DFT results

When yttrium substituting for indium in Ni3Sn-type Ni3In (site fraction 1/6) is calculated with HSE06 (remark: doubtful: it includes the strain energy of another functional's geometry), the energy of substitution is -0.50 eV.

When zirconium substituting for gallium (site 1 of 2) in 3R-gallium(II) selenide (site fraction 1/14) is calculated with r2SCAN+D3(BJ), the total spin magnetic moment of the cell is 1 μ_B and the maximum site-projected spin moment is 0.489 μ_B.

We ran HSE06+D3(BJ) on tin substituting for antimony (site 6 of 6) in triclinic Sb6Se2Te7 in P1, no. 1 (site fraction 1/12) and found that its computed electronic gap between occupied and empty levels is 0.000 eV.

We ran PBEsol on a (100) film of InGa3 (about 8 Å thick ({110} on the underlying tetragonal axes), with Zn for the outermost Ga) and found that its vacuum work function is 4.25 eV.

We ran EAM (force field) on tetragonal Pt3CuNiAl3 in I4mm, no. 107 (remark: doubtful: it relaxed to a cell whose proportions differ from the given one's by over 8%) and found that its arithmetic mean of the Voigt and Reuss shear moduli is 53.32 GPa, its modulus of elasticity (Hill average) is 143.9 GPa, its highest Gamma-point phonon wavenumber of the calculated cell is 345.0 1/cm, its enthalpy of mixing ΔH_mix from the P4mm end members Pt3Cu2Al3 and Pt3Ni2Al3 is -0.299 meV atom⁻¹, its Poisson's ratio (Voigt–Reuss–Hill average) is 0.349 and its isotropic aggregate V_P is 4.479 km/s.

We ran MS1 on Cd substituting for Mg in BaMgPdZn in R3m (1 in 8) and found that its density of states within about 0.4 eV of the Fermi energy is 0.530 states/eV per atom.

When a neutral cadmium-on-mercury antisite defect in tetragonal CdHgGeSe4 in I-4, no. 82 (supercell size: 35 atoms, reference: pure elements) is calculated with HSE06 (remark: doubtful: it includes the strain energy of another functional's geometry), the E_form is -0.84 eV.

We ran PBEsol on a (001) slab of monoclinic Ta3Nb8 in C2/m, no. 12 (6.2 Å thick layer) and found that its surface energy σ is 2.79 J/m2.

When a neutral germanium-site vacancy (site 9 of 11) in trigonal ordered Sn0.25Ge0.6875Si0.0625 in P3m1, no. 156 (supercell size: 48 atoms) is calculated with PBEsol (remark: doubtful: a label or description may not fit the structure that was computed), the density of states within about 0.4 eV of the Fermi energy is 0.180 states/eV per atom.

When tetragonal IrNi3CuAl5 in P4mm, no. 99 is calculated with LDA (remark: doubtful: it includes the strain energy of another functional's geometry), the formation energy per atom is -0.67 eV/atom.

We ran PBEsol on VCr3Pt12 in Im-3m and found that its enthalpy of mixing ΔH_mix from the Pm-3m end members VPt3 and CrPt3 is -14.39 meV atom⁻¹, its arithmetic mean of the Voigt and Reuss shear moduli is 122.3 GPa, its modulus of elasticity (Hill average) is 318.5 GPa, its highest Gamma-point phonon wavenumber of the calculated cell is 219.0 1/cm, its Poisson's ratio (Voigt–Reuss–Hill average) is 0.302 and its isotropic aggregate V_P is 4.847 km/s.

When a (010) slab of monoclinic PdAu2Sn2Sb2 in C2/m, no. 12 (10.6 Å thick layer) is calculated with r2SCAN, the surface energy σ is 0.72 J/m2.